Q: What does SevenNet-l3i5 (machine-learned potential) give for ordered In0.5Ga0.5Bi [P-4m2]?
A: The volume is 37 Å³ per atom.

Q: What does hybrid DFT (HSE06) give for InO3Si [P-31m] (-2% [1-100] uniaxial strain)?
A: The volume is 13 Å³ per atom.